At the r2SCAN meta-GGA level, an O atom (bonded to 3 Ga and 1 Zn; to 3 Ga without the defect; 3.79 Å from the defect) at an O vacancy (charge 0; the missing O was bonded to 1 In, 2 Ga and 1 Zn; nearest metals In at 1.2 Å, Ga at 1.7 Å, Ga at 2.3 Å, Zn at 2.6 Å and In at 3.6 Å) in a-InGaZnO4 model prepared by cooling at 270 K/ps (remark: not checked against measurements; a learned potential made the glass; with the core hole its sign may differ) shows an O 1s XPS binding energy shift (initial-state approximation) referenced to the mean of all O sites in the defect-free film of 0.02 eV and a ΔE_B(O 1s, initial state) with respect to the same site in the defect-free cell of -0.10 eV. According to r2SCAN meta-GGA, a Ga atom (bonded to 4 O; 3.39 Å from the defect) at interstitial H (charge +1; as a hydroxyl; nearest metals Zn at 2.4 Å, Ga at 2.5 Å, In at 2.7 Å, Zn at 2.8 Å and Ga at 3.1 Å) in a-InGaZnO (In:Ga:Zn = 2:1:1) (remark: not checked against measurements; a learned potential made the glass; without the cell's charged background, about 0.2 eV higher per unit of positive charge; with the core hole its sign may differ) has a Ga 1s XPS binding energy shift (initial-state approximation) referenced to the mean of all Ga sites in the defect-free film of -0.02 eV and a ΔE_B(Ga 1s, initial state) with respect to the same site in the defect-free cell of 0.02 eV. At the rev-vdW-DF2 level, the reaction CFCOH* → CFCO* + H* on Rh(211) shows an oxygen-hydrogen distance in the activated complex (bond being broken) of 1.45 angstrom, a modulus of the imaginary harmonic frequency of the transition structure on a rigid slab of 1008 cm^-1, a net atomic Bader charges summed over the adsorbate in the transition state of -0.44 e and a change in forward activation energy on including zero-point energy of -0.22 eV. According to ωB97X-D3(BJ), gaseous 1-C4F8⁻ (doublet, anion of: octafluoro-1-butene) has a lowest Hirshfeld spin population on a single C atom of 0.01 and a highest Hirshfeld-partitioned spin population at a single C center of 0.51. At the r2SCAN+rVV10 on rescaled PBEsol geometries level, the (01-16) surface of Ru in P63/mmc (unreconstructed, vicinal to (0001)) (remark: not checked against measurements) shows a surface formation energy of 3.55 J m⁻². At the RPBE//rev-vdW-DF2 level, the dissociation of adsorbed CH2CH into adsorbed C2H2 and H on the N/Ti-terminated TiN(100) surface (remark: not checked against measurements) shows a reaction energy with each species adsorbed separately of 1.73 eV. At the r2SCAN+rVV10 level, atomic F adsorbed on chlorinated rutile TiO2(110), with 2.6 terminal Cl and 2.6 bridging Cl per nm² (coverage of 0.87 nm⁻²) (remark: not checked against measurements; depends on the slab's thickness; a bond of the surface opens) shows an adsorbate binding energy E_b (more negative = stronger binding) of -3.36 eV and a ΔE_ads relative to ½ F2(g) of -2.50 eV. At the optB88-vdW//rev-vdW-DF2 level, the surface reaction CCCCHO_ads → CCCCO_ads + H_ads on single-crystal Mo(110) (remark: the same calculation in rev-vdW-DF2 missed its lab check) shows a transition-state energy relative to the adsorbed reactant of 1.30 eV. At the r2SCAN+rVV10 level, a shorted capacitor of tetragonal (P4mm) PbZr0.5Ti0.5O3 (001) between Al(001) electrodes (17 cation planes thick, ending in PbO, ordered alloy, fcc Al strained to fit the film, abrupt single-domain model) (remark: not checked against measurements; an electrode reconstructed) shows an out-of-plane electric field E_film (negative if opposed to the polarization P) of -2.1 MV/cm. At the optB88-vdW//rev-vdW-DF2 level, SiCl2CH3(ads) → SiClCH3(ads) + Cl(ads) on Si-terminated C54-phase TiSi2(111) (remark: not checked against measurements) shows a reaction energy with each species adsorbed separately of 0.10 eV. At the DD-PBE0 on HSE06 geometries level, Pt_i in beta-Si3N4 (charge -1, spin 1/2, about C3h symmetry, nucleus: Si with 4 N at 1.72 to 1.74 Å, 3.97 Å from the atom with the most spin, mean of 6 alike) (remark: this charge is never the stable one; the isotropic part lacks core polarization) shows a ²⁹Si isotropic hyperfine coupling constant of 0.33 MHz and a ²⁹Si anisotropic HFCC A_aniso (A∥ = A_iso + 2A_aniso) of -0.34 MHz. According to ωB97X-D3(BJ), gaseous CF3COMe⁺ (doublet, cation of: 1,1,1-trifluoroacetone) has a lowest Hirshfeld spin population on one C atom that bears no H of 0.09, a highest Hirshfeld spin population on one C atom that bears no H of 0.23, a Hirshfeld spin population on the O atom of 0.37, a lowest Hirshfeld spin population on a single F atom of 0.06 and a highest Hirshfeld-partitioned spin population at a single F center of 0.08. At the r2SCAN-D4/SMD//B3LYP-D4 with no outer waters level, the aqueous complexation reaction [Bi(H2O)8]³⁺ + H2PO4⁻ = [Bi(H2PO4)(H2O)7]²⁺ + H2O (ligand, in any protonation state: phosphate) (remark: the same calculation in ωB97M-V/SMD missed its lab check; the method's mean absolute error on like measurements is 8.8 log units) shows a lg K for complex formation at 25 °C of 7.3. According to ωB97M-V/SMD//B3LYP-D4 with no outer waters, C2H3N3 binding to [Ru(H2O)6]²⁺ in water (giving [Ru(C2H3N3)(H2O)5]²⁺ + H2O) (ligand, in any protonation state: 1,2,4-triazole) (remark: this method missed its lab check; the method's mean absolute error on like measurements is 8.1 log units) has a lg K for complex formation at 25 °C of 7.1 and a standard reaction free energy ΔG° at 25 °C of -40.3 kJ/mol. According to RPBE-D3//r2SCAN+rVV10, trisilylamine adsorbed on Si0.5Ge0.5(100)-(2×1), with one H on each dimer atom (not dissociated, surface concentration 0.82E14 cm-2) (remark: not checked against measurements; one random arrangement of the alloy) has an adsorbate binding energy E_b (more negative = stronger binding) of -0.43 eV. At the r2SCAN+rVV10 level, one Ru atom on free-standing monolayer h-BN with a four-atom hole (one N and its three neighbours) whose 6 rim atoms are replaced by O (at the transition state for passing through) (remark: the top is a crossing of two electronic states) shows an energy cost of deforming the sheet of 0.04 eV. At the r2SCAN meta-GGA level, a Ga atom (with a share of the trapped electrons; neighbours O at 1.88, 1.89 and 1.98 Å; nearest metal In at 2.66 Å; 1.42 Å from the defect) at an O vacancy (charge 0; the missing O was bonded to 1 In and 2 Ga; nearest metals Ga at 1.4 Å, In at 1.9 Å, Ga at 2.0 Å, In at 3.5 Å and In at 3.6 Å) in a-InGaZnO (In:Ga:Zn = 4:1:1) (remark: such values missed their lab check; a learned potential made the glass) shows a ⁷¹Ga C_Q of 15.7 MHz and an asymmetry η_Q of the quadrupole coupling tensor of 0.39. At the DFT-LDA level, polar orthorhombic (Pca21) Hf0.5Zr0.5O2 with Cr on 6.25% of the cation sites and compensating vacancies on 1.56% of the O sites (stress-free, one quasi-random Hf15Zr15Cr2O63 cell, uniform polarization reversal with oxygen crossing the cation planes, through Pbcm) (remark: the same calculation in r2SCAN+rVV10 missed its lab check; real films switch at far lower fields) shows an intrinsic coercive field for forward switching, from the steepest slope of the energy path of 20.5 MV/cm and a backward intrinsic coercive field (maximum-slope estimate from the switching path) of 17.4 MV/cm. At the ωB97M-V//r2SCAN+rVV10 level, the reaction CH3* + H* → CH4(g) (recombinative desorption) at neighbouring atoms of two dimers in one row (Si-CH3 and Si-H) on otherwise H-covered Si(001) with a (2×1) reconstruction (2.36 nm² slab cell) (remark: r2SCAN+rVV10 missed its lab check on barriers; a state with two lone dangling bonds may have a lower, spin-polarized form) shows an E_a of 3.44 eV and a barrier for the back reaction of the adsorbed products of 1.08 eV. According to HSE06 (relaxed in HSE06) + transition-state theory with r2SCAN prefactors, hydrogen interstitial (H_i) in amorphous In-Zn oxide with In:Zn = 2:1 (per-site values, averaged) (remark: a learned potential made the glass; not checked against measurements) has a base-10 logarithm of the transition-state-theory rate (per second) of the lowest-barrier proton migration step to another O, q = +1, 100 °C of 4.6, a base-10 logarithm of the transition-state-theory rate (per second) of the lowest-barrier proton migration step to another O, q = +1, 250 °C of 7.0 and a base-10 logarithm of the transition-state-theory rate (per second) of the lowest-barrier proton migration step to another O, q = +1, 400 °C of 8.2. At the r2SCAN+rVV10 level, polar orthorhombic (Pca21) HfO2 with La on 12.5% of the cation sites and compensating vacancies on 3.12% of the O sites (fully relaxed Hf28La4O62 supercell, one special quasi-random structure) (remark: not checked against measurements) shows a Hill average of the bulk modulus, K_H of 202 GPa and a shear modulus (Voigt–Reuss–Hill average) of 87 GPa. At the HSE06 ΔSCF on r2SCAN geometries level, a V_Ca-V_F pair in fluorite CaF2 (charge -1, atom: Ca with 8 F at 2.25 to 2.42 Å, 3.8 Å from the defect) (remark: such values missed their lab check, which had only other elements) shows a binding-energy shift of the Ca 2p photoemission peak from its position in the defect-free material of -0.72 eV. At the transition-state theory on optB88-vdW//r2SCAN+rVV10 level, the reaction O-[C4H12NSi]* + WF6 → O-WF5* + [C4H12NSi]F at a full inhibitor layer of bis(dimethylamino)dimethylsilane (bound by SiMe2(NMe2)2 + H* → SiC4H12N* + C2H7N; 1.8 per nm²) on amorphous Al2O3 with 7.2 OH/nm² (1.11 nm² supercell, gas pressure 10 Pa) (remark: not checked against measurements; an unconfirmed saddle; one patch of a glass that a learned potential made; the slab has a lower form; with estimated vibrations) shows a log₁₀ of the net reaction rate per surface site (s⁻¹) at 250 °C, side reactions ignored of -9.4, a log₁₀ of the net reaction rate per surface site (s⁻¹) at 400 °C, side reactions ignored of -7.3 and a log₁₀ of the net reaction rate per surface site (s⁻¹) at 550 °C, side reactions ignored of -5.9. According to RPBE on r2SCAN geometries, Cu_i in trigonal tantalum carbide Ta2C in P-3m1 (remark: not checked against measurements) has a solution energy of Cu relative to bulk Cu of 4.19 eV. At the r2SCAN on HSE06 geometries level, a N_O-N_O pair in monoclinic HfO2 (charge -1, spin 1/2, on the O site with 4 Hf at a mean 2.20 Å and the O site with 4 Hf at a mean 2.20 Å, about Ci symmetry, nucleus: Hf with 6 O at 2.04 to 2.26 Å and 1 N at 2.17 Å, 2.17 Å from the atom with the most spin, mean of 2 alike) (remark: this charge is never the stable one; the isotropic part lacks core polarization) shows an isotropic component of the ¹⁷⁷Hf hyperfine tensor of 10.1 MHz and a ¹⁷⁷Hf anisotropic hyperfine parameter b (A∥ = a + 2b) of 2.13 MHz. At the RPBE//rev-vdW-DF2 level, the elementary step SiHN(CH3)2* → SiN(CH3)2* + H* on the Ni-terminated (100) surface of δ-Ni2Si (axes b < a < c) (remark: not checked against measurements) shows a reaction energy with each species adsorbed separately of 0.18 eV. According to PBE0-D3(BJ), the gas-phase reaction VCl4 + H2O → VCl3(OH) + HCl has a magnitude of the imaginary frequency at the transition state of 857 cm^-1, an internuclear distance of the partially broken O-H bond in the activated complex of 1.259 angstrom, an internuclear distance of the partially broken V-Cl bond in the activated complex of 2.629 angstrom, a Cl-H distance of the forming bond at the TS of 1.489 angstrom and a V-O distance of the forming bond at the TS of 1.854 angstrom. At the r2SCAN meta-GGA level, V_O + N near the interface of a-Al2O3 on a-InGa3Zn2O8 (z = 0.8 Å into amorphous InGa3Zn2O8, with z = 0 at interface 2) (remark: one site in one model; a lower structure may be missing; not checked against measurements) shows a N binding energy with E_F at midgap of a-InGa3Zn2O8 (free-atom reference, positive = bound) of 1.87 eV and an energy released on binding a free N atom, with the Fermi level at the conduction-band minimum of amorphous InGa3Zn2O8 of 3.37 eV. At the optB88-vdW//rev-vdW-DF2 level, the reaction Mo((CH3)3CN)2(N(CH3)2)2(NH)* + H* → Mo((CH3)3CN)2(N(CH3)2)(NH)* + HN(CH3)2* on Mo/N-terminated β-Mo2N(001) (remark: the same calculation in rev-vdW-DF2 missed its lab check) shows a ΔE‡ from the separately adsorbed reactants of 1.64 eV. According to r2SCAN+rVV10//rev-vdW-DF2, the reaction Pt(CH3)3Cp(g) + 1/2 Si2H6(g) → PtSi(s) + CpH(g) + 3/2 C2H4(g) + 5/2 H2(g) (remark: this method missed its lab check, putting depositions too far uphill) has a reaction energy (electronic) of -1.19 eV, a reaction Gibbs energy at 200 °C with all gaseous species at partial pressures of 1 bar of -3.49 eV, a reaction Gibbs energy at 300 °C with all gaseous species at partial pressures of 1 bar of -3.90 eV and a reaction Gibbs energy at 400 °C with all gaseous species at partial pressures of 1 bar of -4.31 eV. At the PBE0-D3(BJ)//ωB97X-D3(BJ) level, gaseous Rh(OAc)2⁻ (singlet, anion of: bis(acetato)rhodium) shows a singlet–triplet splitting ΔE_ST (triplet minus singlet, no ZPE) of 0.23 eV. According to transition-state theory on r2SCAN+rVV10, the reaction NMe3 → C3H8N* + H* (by C-H scission; NMe3 = trimethylamine) on bare Cu(111) slab (0.88 nm² supercell, gas pressure 10 Pa) (remark: this method missed its lab check on sticking probabilities) has an Arrhenius activation energy at 250 °C, relative to the adsorbed state of 1.05 eV, a log10 of the first-order pre-exponential factor for reaction of the adsorbed species in s⁻¹ at 250 °C of 13.6, a log10[k(250 °C)/s⁻¹] for the adsorbed precursor state reacting of 3.5, a base-10 logarithm of the reverse rate coefficient in s⁻¹ at 250 °C of 8.6 and a log10 of the reactive sticking coefficient at 250 °C of -4.1.